PBE predicts that Ti2Ta3C5 (C2/m) has a formation energy of -0.8 eV atom⁻¹.
PBE predicts that elpasolite Cs2NaInF6 (remark: doubtful: it includes the strain energy of another functional's geometry) has a formation energy of -2.9 eV atom⁻¹.
PET-MAD-S 1.6 (machine-learned potential) gives TaZr2NbSi4 (Pmmm) a formation energy of -0.4 eV atom⁻¹.
r2SCAN gives monoclinic PdCd2Al intermetallic (Pm) (remark: doubtful: it includes the strain energy of another functional's geometry) a formation energy of -0.3 eV atom⁻¹.
AM05 predicts that cubic tantalum nickel silicide (TaNiSi) (F-43m) has a formation energy of -0.4 eV atom⁻¹.
PET-OMAD-S (machine-learned potential) gives Ti3SSe5 (P3m1) (remark: doubtful: it includes the strain energy of another functional's geometry) a formation energy of -1.2 eV atom⁻¹.
PBEsol predicts that tetragonal vanadium oxide (VO2) (I4/m) has a formation energy of -2.4 eV atom⁻¹. In the lab, VO2 (monoclinic, P21/c) shows a formation enthalpy of -718 kJ/mol (298 K).
r2SCAN gives cubic iridium oxide (IrO2) (Pa-3) a formation energy of -0.9 eV atom⁻¹. Experimentally, IrO2 (tetragonal, P42/mnm) has a formation enthalpy of -242 kJ/mol.
PBEsol gives SnSi3O8 (C2/m) (remark: doubtful: it includes the strain energy of another functional's geometry) a formation energy of -2.4 eV atom⁻¹.
SevenNet-0 (machine-learned potential) gives a two-dimensional crystal of cadmium indium aluminum selenide (CdInAlSe4) a formation energy of -0.6 eV atom⁻¹.
PET-OMat-S (machine-learned potential) predicts that orthorhombic Mg14ZnAl intermetallic (Amm2) has a formation energy of 0.0 eV atom⁻¹.
LDA gives β-quartz GeO2 (remark: doubtful: it includes the strain energy of another functional's geometry) a formation energy of -1.7 eV atom⁻¹. When GeO2 (phase not stated) is measured, the formation enthalpy is -538 kJ/mol, or -1.86 eV/atom (298 K).
PBEsol predicts that Co2Pt5NiSi8 (Cm) has a formation energy of -0.7 eV atom⁻¹.
PBE predicts that SiZrO4 (P-4m2) (remark: doubtful: it includes the strain energy of another functional's geometry) has a formation energy of -2.5 eV atom⁻¹. Experimentally, SiZrO4 (phase not stated) has a formation enthalpy of -2033.4 kJ/mol (298 K).
PBEsol predicts that NbW2CN2 (P3m1) (remark: doubtful: it includes the strain energy of another functional's geometry) has a formation energy of -0.6 eV atom⁻¹.
r2SCAN gives monoclinic zirconium tin oxide (ZrSn3O8) (P2) a formation energy of -2.3 eV atom⁻¹.
PBEsol predicts that rhombohedral indium gallium aluminum sulfide (InGaAl2S6) (R3) has a formation energy of -0.8 eV atom⁻¹.
r2SCAN gives orthorhombic Ge1 Si3 Sn4 (Pmm2) a formation energy of 0.1 eV atom⁻¹.
PBEsol predicts that trigonal B2 Ga1 N2 P1 (P3m1) has a formation energy of -0.4 eV atom⁻¹.
SevenNet-0 (machine-learned potential) predicts that orthorhombic barium indium niobium oxide (Ba2InNbO6) (Amm2) has a formation energy of -2.6 eV atom⁻¹.
PET-MAD-S 1.6 (machine-learned potential) gives monoclinic As1 In2 P1 (Cm) a formation energy of -0.4 eV atom⁻¹.
PBE gives trigonal C6 Ge1 Si5 (P31m) a formation energy of -0.2 eV atom⁻¹.
PET-MAD-S 1.6 (machine-learned potential) gives cubic NbTiIr4 intermetallic (F-43m) a formation energy of -0.4 eV atom⁻¹.
PBE predicts that monoclinic hafnium zirconium nitride (Hf3ZrN4) (C2/m) has a formation energy of -1.8 eV atom⁻¹.